Calculated properties

DFT-PBEsol run on Al3AuPt2Zr3 [P-62m], (10-10) face, film 5.9 angstroms in thickness finished: work function φ = 3.71 eV